Simulation summary

W₂RhCu (I4/mmm) by PBEsol -> (ρλ)_avg over directions 7.003 10⁻¹⁶ Ω m², in-plane ρλ product 5.969 10⁻¹⁶ Ω m², ρ_0λ along c 10.72 10⁻¹⁶ Ω m², Poisson's ratio (Voigt–Reuss–Hill average) 0.372
TaPt (P4/nmm) by PBEsol -> (ρλ)_avg over directions 12.21 10⁻¹⁶ Ω m², in-plane ρλ product 10.32 10⁻¹⁶ Ω m², ρ_0λ along c 19.24 10⁻¹⁶ Ω m², Poisson's ratio (Voigt–Reuss–Hill average) 0.343
ScPt2Cu (I4/mmm) by PBEsol -> (ρλ)_avg over directions 12.97 10⁻¹⁶ Ω m², in-plane ρλ product 14.23 10⁻¹⁶ Ω m², ρ_0λ along c 11.01 10⁻¹⁶ Ω m², Poisson's ratio (Voigt–Reuss–Hill average) 0.322, v_L (polycrystal) 4.580 km s⁻¹, transverse acoustic velocity v_T in polycrystalline form 2.347 km s⁻¹
NbCu₂ (I4/mmm) by PBEsol -> (ρλ)_avg over directions 5.955 10⁻¹⁶ Ω m², in-plane ρλ product 5.250 10⁻¹⁶ Ω m², ρ_0λ along c 8.139 10⁻¹⁶ Ω m², Poisson's ratio (Voigt–Reuss–Hill average) 0.344, v_L (polycrystal) 5.310 km s⁻¹, transverse acoustic velocity v_T in polycrystalline form 2.590 km s⁻¹
V₂Mo (P-3m1) by PBEsol -> (ρλ)_avg over directions 5.926 10⁻¹⁶ Ω m², in-plane ρλ product 5.637 10⁻¹⁶ Ω m², ρ_0λ along c 6.605 10⁻¹⁶ Ω m², Poisson's ratio (Voigt–Reuss–Hill average) 0.369, v_L (polycrystal) 6.231 km s⁻¹, transverse acoustic velocity v_T in polycrystalline form 2.842 km s⁻¹
Sr2AuAg (P4/mmm) by PBEsol -> (ρλ)_avg over directions 11.64 10⁻¹⁶ Ω m², in-plane ρλ product 11.55 10⁻¹⁶ Ω m², ρ_0λ along c 11.82 10⁻¹⁶ Ω m², Poisson's ratio (Voigt–Reuss–Hill average) 0.289, v_L (polycrystal) 2.982 km s⁻¹, transverse acoustic velocity v_T in polycrystalline form 1.625 km s⁻¹
Zn₃Al (I4/mmm) by PBEsol -> (ρλ)_avg over directions 5.809 10⁻¹⁶ Ω m², in-plane ρλ product 5.673 10⁻¹⁶ Ω m², ρ_0λ along c 6.100 10⁻¹⁶ Ω m², Poisson's ratio (Voigt–Reuss–Hill average) 0.414